Calculated properties

With WC, we obtain for Ta$_7$Al (Cmmm) (remark: doubtful: the average over energy may be far from the value at the Fermi level itself, and can even change the other way) an average DOS within approximately ±0.2 eV of the Fermi level of 1.092 states/eV per atom.
With r²SCAN, we obtain for Sc4AuZn3 (P4/mmm) an average DOS within approximately ±0.2 eV of the Fermi level of 0.583 states/eV per atom.
Measurements on unstrained FePt3 (Cu3Au type, Pm-3m) find an ordered moment of 3.3 μB (for Fe, 0 K, saturation moment). Calculations on L12 FePt$_3$ ([110] axis strained uniaxially by -1.5%) with mBEEF (remark: not the ground state) yield an average DOS within approximately ±0.2 eV of the Fermi level of 0.833 states/eV per atom, a mean magnitude of the group velocity on the Fermi surface of 4.121 10⁵ m/s, a spin polarisation in the vicinity of the Fermi level of -21.58 %, a largest local magnetic moment (spin contribution) of 3.484 μ_B, a strain energy E$_s$ of 2.851 meV/atom and a uniaxial stress (tension positive) of -4.444 GPa.
With LDA (VWN), we obtain for MoB3 (R-3m) (+2.4% biaxial strain in the (0001) plane) an average DOS within approximately ±0.2 eV of the Fermi level of 0.120 states/eV per atom.
With HSE03, we obtain for La$_2$NiTe (R-3m) an average DOS within approximately ±0.2 eV of the Fermi level of 0.365 states/eV per atom and a mean magnitude of the group velocity on the Fermi surface of 2.358 10⁵ m/s.
With vdW-DF, we obtain for Mn$_5$Os (Cmmm) (remark: doubtful: the run may have ended in a false, metastable or unconverged electronic or spin state) an average DOS within approximately ±0.2 eV of the Fermi level of 1.550 states/eV per atom and a largest local magnetic moment (spin contribution) of 0.003 μ_B.
With PBEsol, we obtain for ZrMo$_3$CN$_3$ (P3m1) (cell parameters taken from TiMo$_3$CN$_3$) an average DOS within approximately ±0.2 eV of the Fermi level of 0.366 states/eV per atom.
With HSE06, we obtain for Mo$_2$RuCu (P4mm) an average DOS within approximately ±0.2 eV of the Fermi level of 0.668 states/eV per atom and a mean magnitude of the group velocity on the Fermi surface of 3.632 10⁵ m/s.
Calculations on Ni$_2$PdIn (P4/mmm) (cell parameters taken from Ni$_2$AuIn) with LDA+SOC yield an average DOS within approximately ±0.2 eV of the Fermi level of 1.258 states/eV per atom and a largest local magnetic moment (spin contribution) of 0.002 μ_B.
With r²SCAN, we obtain for ScZnGa$_5$ (P4/mmm) (cell parameters taken from YZnGa$_5$) an average DOS within approximately ±0.2 eV of the Fermi level of 0.332 states/eV per atom.
With LDA, we obtain for Ta$_4$AlW$_5$ (P4/mmm) an average DOS within approximately ±0.2 eV of the Fermi level of 0.718 states/eV per atom.
With PBEsol, we obtain for V$_3$Mo$_2$Pd (P4/mmm) an average DOS within approximately ±0.2 eV of the Fermi level of 1.060 states/eV per atom, a modulus of rigidity (Hill average) of 68.61 GPa, a Hill-averaged Young's modulus of 186.9 GPa, an elastic stiffness constant C$_{11}$ of 374.1 GPa, an elastic stiffness constant C$_{12}$ of 172.9 GPa and an elastic stiffness constant C$_{13}$ of 142.2 GPa.
Calculations on Y$_2$ZnIn (P4/mmm) ([001] axis strained uniaxially by -2.4%) with LAK yield an average DOS within approximately ±0.2 eV of the Fermi level of 0.605 states/eV per atom, a mean magnitude of the group velocity on the Fermi surface of 3.954 10⁵ m/s, a strain energy E$_s$ of 2.628 meV/atom and a uniaxial stress (tension positive) of -1.201 GPa.
With HISS, we obtain for B2 VRu (Pm-3m) ([111] axis strained uniaxially by +3%) an average DOS within approximately ±0.2 eV of the Fermi level of 0.911 states/eV per atom, a mean magnitude of the group velocity on the Fermi surface of 4.943 10⁵ m/s, a strain energy E$_s$ of -8.513 meV/atom and a uniaxial stress (tension positive) of 0.654 GPa.
With LDA, we obtain for TaNiP (P-6m2) (cell parameters taken from HfNiP) an average DOS within approximately ±0.2 eV of the Fermi level of 0.175 states/eV per atom, a mean magnitude of the group velocity on the Fermi surface of 3.460 10⁵ m/s and a largest local magnetic moment (spin contribution) of 0.000 μ_B.
With r²SCAN+SOC, we obtain for Nb$_3$Si$_5$As (C2) an average DOS within approximately ±0.2 eV of the Fermi level of 0.280 states/eV per atom.
Calculations on YRhPO (P4/nmm) with PBEsol yield an average DOS within approximately ±0.2 eV of the Fermi level of 0.476 states/eV per atom, a modulus of rigidity (Hill average) of 52.12 GPa, a Hill-averaged Young's modulus of 136.5 GPa, an elastic stiffness constant C$_{11}$ of 231.1 GPa, an elastic stiffness constant C$_{12}$ of 94.29 GPa and an elastic stiffness constant C$_{13}$ of 79.10 GPa.
With PBEsol, we obtain for ScRh$_2$NiB (P4/mmm) an average DOS within approximately ±0.2 eV of the Fermi level of 0.062 states/eV per atom, a modulus of rigidity (Hill average) of 95.85 GPa, a Hill-averaged Young's modulus of 249.1 GPa, an elastic stiffness constant C$_{11}$ of 411.1 GPa, an elastic stiffness constant C$_{12}$ of 124.6 GPa and an elastic stiffness constant C$_{13}$ of 107.0 GPa.
Calculations on BiIn$_3$S$_2$Te$_4$ (R3m) (cell parameters taken from BiSc$_3$S$_2$Te$_4$) with r²SCAN+D3(BJ)-ATM+SOC yield an average DOS within approximately ±0.2 eV of the Fermi level of 0.145 states/eV per atom.
Calculations on MnPdNi4 (F-43m) with WC yield an average DOS within approximately ±0.2 eV of the Fermi level of 1.233 states/eV per atom and a largest local magnetic moment (spin contribution) of 3.673 μ_B.
Calculations on La2AgAl7 (P4mm) with HSE06 (remark: doubtful: the average over energy may be far from the value at the Fermi level itself, and can even change the other way) yield an average DOS within approximately ±0.2 eV of the Fermi level of 0.291 states/eV per atom.
Calculations on SrMg$_6$Y (P4/mmm) with HSE06 yield an average DOS within approximately ±0.2 eV of the Fermi level of 0.628 states/eV per atom.
Calculations on Sc$_3$In$_2$Al (P4/mmm) with r²SCAN+SOC yield an average DOS within approximately ±0.2 eV of the Fermi level of 0.763 states/eV per atom.
Calculations on SrLaAg$_2$Sb$_2$ (P-3m1) with optPBE-vdW yield an average DOS within approximately ±0.2 eV of the Fermi level of 0.417 states/eV per atom.